First-principles data

Fe2Ge3 [P-4c2, tetragonal], Vac_Ge⁰ defect (4-fold site), 40-atom cell; DFT (r2SCAN) (remark: doubtful); total spin magnetic moment of the cell: 4 Bohr magnetons; maximum site-projected spin moment: 2.201 Bohr magnetons
ordered GaP0.125As0.875 [R3, rhombohedral], Si_Ga defect (site 2 of 4), 1 in 16; DFT (r2SCAN); substitution energy E_sub: 1.3 eV
Zr2ZnIn [P4/mmm, tetragonal], (110)-oriented surface, 4.3 Å film; DFT-PBEsol; density of states within about 0.2 eV of the Fermi energy: 1.801 states/eV per atom
GaAlNAs [Pmn2_1, orthorhombic], (100)-oriented surface, 8.7 Å film; PBEsol+D3; VBM depth below vacuum: 5.1 eV
NaLiZnSe2 [C2/m, monoclinic], (010)-oriented surface, 6.1 Å film; hybrid DFT (HSE06); calculated band-gap energy: 2.1 eV
VFeGa, film, in (110) orientation,, about 10 Å thick, with Zn for the outermost Ga; DFT (r2SCAN) (remark: doubtful); density of states within about 0.2 eV of the Fermi energy: 0.637 states/eV per atom; near-E_F spin polarization: -6.15 %; maximum site-projected spin moment: 2.438 Bohr magnetons
PtNiAgAl3 [P3m1, trigonal], (11-20)-oriented surface, 7.2 Å film; hybrid DFT (HSE06); calculated band-gap energy: 0.0 eV
Ti4Al3 [P6_3/m, hexagonal]; SG4; density of states within about 0.4 eV of the Fermi energy: 0.770 states/eV per atom
NaCdAs [F-43m, cubic], (110)-oriented surface, 18.4 Å film; HISS; calculated minimum direct band gap: 0.809 eV
La3Co2In4 [P3, trigonal], Vac_La⁰ defect, 27-atom cell; DFT-PBEsol; density of states within about 0.4 eV of the Fermi energy: 0.882 states/eV per atom; near-E_F spin polarization: -3.81 %; total spin magnetic moment of the cell: 0.525 Bohr magnetons; maximum site-projected spin moment: 0.548 Bohr magnetons
MnTi3C2As2 [P3m1, trigonal]; r2SCAN+rVV10; density of states within about 0.4 eV of the Fermi energy: 0.422 states/eV per atom; near-E_F spin polarization: -11.54 %; maximum site-projected spin moment: 2.430 Bohr magnetons
YInSe2 [R3m, rhombohedral], (11-20)-oriented surface, 8.1 Å film; DFT (LDA) (remark: doubtful: it includes the strain energy of another functional's geometry); surface energy σ: 0.6 J/m²
Au3InSb2 [I4/mmm, tetragonal], (001)-oriented surface, 8.6 Å film; SOGGA; calculated band-gap energy: 0.0 eV
Ba6NiAu [P-31c], (10-10) surface, 13.3 Å film; MACE-MPA-0 (machine-learned potential); surface energy σ: 0.3 J/m²
ordered Hg0.5Zn0.5S [Pm, monoclinic], S_Hg⁰ defect (site 1 of 3), 24-atom cell, from the pure elements; PET-OMat-S (machine-learned potential); defect formation energy: 1.4 eV
Cd2ZnS2Te [Imm2], (100) surface, 8.3 Å film; DFT-PBEsol; VBM depth below vacuum: 5.5 eV
WMo4Si3 [I4/mcm, tetragonal]; DFT (r2SCAN); density of states within about 0.4 eV of the Fermi energy: 0.615 states/eV per atom
GdP5 [P2_1/m, monoclinic]; PBEsol+SOC; maximum site-projected spin moment: 6.750 Bohr magnetons; magnitude of the largest atomic orbital magnetic moment: 0.035 Bohr magnetons
corundum-type V2O3 [R-3c, rhombohedral], Sn_V defect, 1 in 16; DFT-PBEsol (remark: doubtful: the cells may be in different spin or electronic states, so their differences needn't come from the stated change); substitution energy E_sub: 3.9 eV
Mg2Zn3SSe4 [R3m], neutral Se vacancy (next to 4 Mg), 40-atom cell; optB88-vdW; calculated largest energy gap near the Fermi level: 1.156 eV; calculated gap between the highest occupied and lowest unoccupied levels: 1.156 eV
ScPtSn, (10-10) film, about 8 Å thick, with Ni for the outermost Pt; DFT (r2SCAN); density of states within about 0.2 eV of the Fermi energy: 0.832 states/eV per atom
CoNi2B [Cmcm, orthorhombic], (110)-oriented surface, 12.9 Å film; DFT-PBEsol; density of states within about 0.2 eV of the Fermi energy: 1.065 states/eV per atom; near-E_F spin polarization: -53.68 %; maximum site-projected spin moment: 1.593 Bohr magnetons
CdZn3S2Se2 [Cm, monoclinic], Cu_Cd defect, 1 in 4; hybrid DFT (HSE06); calculated largest energy gap near the Fermi level: 2.202 eV
InSn [I4_1/amd, tetragonal], (110)-oriented surface, 8.6 Å film; WC; calculated band-gap energy: 0.0 eV; vs expt.: bulk InSn (phase not stated): band gap = 0 eV (a metal, no gap)
TaWCo9Cu [R3m, rhombohedral], Nb_Ta defect, 1 in 4; DFT-PBEsol; density of states within about 0.4 eV of the Fermi energy: 1.076 states/eV per atom; near-E_F spin polarization: -44.13 %; total spin magnetic moment of the cell: 32.86 Bohr magnetons; maximum site-projected spin moment: 1.297 Bohr magnetons
Rh4Pt [I4/m, tetragonal]; PET-OMat-S (machine-learned potential); atomic volume: 14 Å³ per atom
Ta7Mo5 [Cmmm, orthorhombic], Hf_Ta defect (next to 8 Ta), 1 in 14; DFT-PBEsol; density of states within about 0.4 eV of the Fermi energy: 0.849 states/eV per atom
Ga5As4Sb [I-4], (100) surface, 13.6 Å film; hybrid DFT (HSE06); calculated minimum direct band gap: 1.604 eV
TiSi2 [P3_212, trigonal], Ca_Ti defect, 1 in 9; DFT (r2SCAN); cell length a: 4.776 Å; c: 6.658 Å; average distance from the dopant site to its 10 nearest neighbors: 2.844 Å; lattice volume change on a per-atom basis: 4.469 %
ordered Ta2Se0.75S0.25 [I4mm, tetragonal]; rev-vdW-DF2; atomic volume: 19 Å³ per atom
Nb6FeSn [Pm-3, cubic], Co_Fe defect, 1 in 4; DFT (r2SCAN) (remark: doubtful); total spin magnetic moment of the cell: 6.032 Bohr magnetons
CaYAgS3 [P21/m], (001) surface, 8.8 Å film; DFT (LDA); EA: 4.1 eV